DFT results

compound & case & method & remark & result \\
\hline
a 3-atom Bi cluster on graphene & lowest form found, unreacted with the surface & r2SCAN+rVV10 & this method missed its lab check & average adatom–adatom binding energy per atom of the cluster, isolated-adatom reference (positive = attractive) 1.45 eV; reaction energy for cluster(N) → cluster(N−1) + isolated adatom, all adsorbed 2.13 eV; Eb/n relative to isolated gas-phase atoms (positive = bound) 1.63 eV \\
a 6-atom Pd cluster on monolayer h-BN & lowest form found, unreacted with the surface & rev-vdW-DF2 & the same calculation in r2SCAN+rVV10 missed its lab check; the program warned about an electronic state & average adatom–adatom binding energy per atom of the cluster, isolated-adatom reference (positive = attractive) 1.11 eV; reaction energy for cluster(N) → cluster(N−1) + isolated adatom, all adsorbed 1.54 eV; E_f/atom, referenced to the bulk metal 1.78 eV; Eb/n relative to isolated gas-phase atoms (positive = bound) 2.24 eV; E_4 + E_2 − EN (adsorbed clusters, N the total number of atoms) 2.42 eV; E_3 + E_3 − EN (adsorbed clusters, N the total number of atoms) 3.28 eV \\
Co_3 on F-terminated TiN(111), F filling every site of the next N layer & most stable configuration found, no reaction with the surface & r2SCAN+rVV10 & this method missed its lab check; rests on an intact structure that is metastable against reacting with the surface; an idealized termination & average adatom–adatom binding energy per atom of the cluster, isolated-adatom reference (positive = attractive) 0.79 eV; reaction energy for cluster(N) → cluster(N−1) + isolated adatom, all adsorbed 1.49 eV; Eb/n relative to isolated gas-phase atoms (positive = bound) 1.74 eV \\
titanium cluster (n = 3) on a bare MgO(100) substrate & most stable configuration found, no reaction with the surface & r2SCAN+rVV10 & this method missed its lab check & average adatom–adatom binding energy per atom of the cluster, isolated-adatom reference (positive = attractive) 0.95 eV; reaction energy for cluster(N) → cluster(N−1) + isolated adatom, all adsorbed 1.61 eV; E_f/atom, referenced to the bulk metal 2.39 eV; Eb/n relative to isolated gas-phase atoms (positive = bound) 2.48 eV \\
cluster of 2 Ni atoms on a MoS2 monolayer & most stable configuration found, no reaction with the surface & r2SCAN+rVV10 & this method missed its lab check & average adatom–adatom binding energy per atom of the cluster, isolated-adatom reference (positive = attractive) 0.03 eV; reaction energy for cluster(N) → cluster(N−1) + isolated adatom, all adsorbed 0.06 eV; E_f/atom, referenced to the bulk metal 1.55 eV; Eb/n relative to isolated gas-phase atoms (positive = bound) 3.30 eV \\
cluster of 4 Ru atoms on the clean W termination of WC(0001) & most stable configuration found, no reaction with the surface & RPBE & the same calculation in r2SCAN+rVV10 missed its lab check; a larger cell may hold a lower, longer shape & average adatom–adatom binding energy per atom of the cluster, isolated-adatom reference (positive = attractive) 0.14 eV; reaction energy for cluster(N) → cluster(N−1) + isolated adatom, all adsorbed 0.14 eV; E_f/atom, referenced to the bulk metal 0.29 eV; Eb/n relative to isolated gas-phase atoms (positive = bound) 5.68 eV; E_2 + E_2 − EN (adsorbed clusters, N the total number of atoms) 0.28 eV \\
a 5-atom Ta cluster on bare TiC(100) & lowest form found, unreacted with the surface & DFT-PBEsol & the same calculation in r2SCAN+rVV10 missed its lab check; rests on an intact structure that is metastable against reacting with the surface & average adatom–adatom binding energy per atom of the cluster, isolated-adatom reference (positive = attractive) 1.04 eV; reaction energy for cluster(N) → cluster(N−1) + isolated adatom, all adsorbed 0.92 eV; E_f/atom, referenced to the bulk metal 1.54 eV; Eb/n relative to isolated gas-phase atoms (positive = bound) 7.39 eV; E_3 + E_2 − EN (adsorbed clusters, N the total number of atoms) 2.19 eV \\
a 3-atom In cluster on Al(111) & lowest form found, unreacted with the surface & DFT-PBEsol & the same calculation in r2SCAN+rVV10 missed its lab check & average adatom–adatom binding energy per atom of the cluster, isolated-adatom reference (positive = attractive) 0.17 eV; reaction energy for cluster(N) → cluster(N−1) + isolated adatom, all adsorbed 0.31 eV; Eb/n relative to isolated gas-phase atoms (positive = bound) 2.68 eV \\
3-atom Rh cluster adsorbed on F-passivated Si(100)-2×1, one F bonded to every dimer atom & minimum-energy geometry found, adsorbate–surface reaction allowed & DFT-PBEsol & the same calculation in r2SCAN+rVV10 missed its lab check; an atom lies within the surface; may include a change of the surface itself; it reacts with the surface, and a lower structure may well be missing & average adatom–adatom binding energy per atom of the cluster, isolated-adatom reference (positive = attractive) 0.30 eV \\
Ir6/W(110) & most stable configuration found, no reaction with the surface & DFT-PBEsol & the same calculation in r2SCAN+rVV10 missed its lab check & average adatom–adatom binding energy per atom of the cluster, isolated-adatom reference (positive = attractive) 0.28 eV; reaction energy for cluster(N) → cluster(N−1) + isolated adatom, all adsorbed 0.35 eV; E_f/atom, referenced to the bulk metal -0.33 eV; Eb/n relative to isolated gas-phase atoms (positive = bound) 8.71 eV; E_4 + E_2 − EN (adsorbed clusters, N the total number of atoms) 0.74 eV; E_3 + E_3 − EN (adsorbed clusters, N the total number of atoms) 0.80 eV \\
a 6-atom Mn cluster on bare cubic TaN(100), distorted & lowest form found, unreacted with the surface & r2SCAN+rVV10 & this method missed its lab check; a larger cell may hold a lower, longer shape; rests on an intact structure that is metastable against reacting with the surface; the slab's magnetism may be an artefact; a soft, vacancy-free slab, unlike the real crystal & average adatom–adatom binding energy per atom of the cluster, isolated-adatom reference (positive = attractive) 0.76 eV; reaction energy for cluster(N) → cluster(N−1) + isolated adatom, all adsorbed 1.17 eV; Eb/n relative to isolated gas-phase atoms (positive = bound) 2.88 eV; E_4 + E_2 − EN (adsorbed clusters, N the total number of atoms) 1.25 eV; E_3 + E_3 − EN (adsorbed clusters, N the total number of atoms) 0.98 eV \\
Co_3 cluster on α-cristobalite SiO2(101) with 4.9 Si-CH3 groups per nm² & most stable configuration found, no reaction with the surface & r2SCAN+rVV10 & this method missed its lab check; rests on an intact structure that is metastable against reacting with the surface & average adatom–adatom binding energy per atom of the cluster, isolated-adatom reference (positive = attractive) 1.25 eV; reaction energy for cluster(N) → cluster(N−1) + isolated adatom, all adsorbed 1.87 eV; Eb/n relative to isolated gas-phase atoms (positive = bound) 1.79 eV \\
a 3-atom Ta cluster on bare TaC(100) & lowest form found, unreacted with the surface & r2SCAN+rVV10 & this method missed its lab check; rests on an intact structure that is metastable against reacting with the surface & average adatom–adatom binding energy per atom of the cluster, isolated-adatom reference (positive = attractive) 1.18 eV; reaction energy for cluster(N) → cluster(N−1) + isolated adatom, all adsorbed 1.66 eV; E_f/atom, referenced to the bulk metal 1.90 eV; Eb/n relative to isolated gas-phase atoms (positive = bound) 6.41 eV \\
a 5-atom Al cluster on monolayer WS2 & lowest form found, unreacted with the surface & rev-vdW-DF2 & the same calculation in r2SCAN+rVV10 missed its lab check; a larger cell may hold a lower, longer shape & average adatom–adatom binding energy per atom of the cluster, isolated-adatom reference (positive = attractive) 0.82 eV; reaction energy for cluster(N) → cluster(N−1) + isolated adatom, all adsorbed 0.94 eV; E_f/atom, referenced to the bulk metal 1.35 eV; Eb/n relative to isolated gas-phase atoms (positive = bound) 2.00 eV; E_3 + E_2 − EN (adsorbed clusters, N the total number of atoms) 2.07 eV \\
Pd6/Ta(110) & most stable configuration found, no reaction with the surface & RPBE & the same calculation in r2SCAN+rVV10 missed its lab check & average adatom–adatom binding energy per atom of the cluster, isolated-adatom reference (positive = attractive) -0.09 eV; reaction energy for cluster(N) → cluster(N−1) + isolated adatom, all adsorbed -0.49 eV; Eb/n relative to isolated gas-phase atoms (positive = bound) 4.28 eV; E_4 + E_2 − EN (adsorbed clusters, N the total number of atoms) -0.43 eV; E_3 + E_3 − EN (adsorbed clusters, N the total number of atoms) -0.41 eV \\
a 6-atom Pd cluster on monolayer WSe2 & lowest form found, unreacted with the surface & r2SCAN+rVV10 & this method missed its lab check & average adatom–adatom binding energy per atom of the cluster, isolated-adatom reference (positive = attractive) 0.49 eV; reaction energy for cluster(N) → cluster(N−1) + isolated adatom, all adsorbed 0.78 eV; Eb/n relative to isolated gas-phase atoms (positive = bound) 2.74 eV; E_4 + E_2 − EN (adsorbed clusters, N the total number of atoms) 1.42 eV; E_3 + E_3 − EN (adsorbed clusters, N the total number of atoms) 1.54 eV \\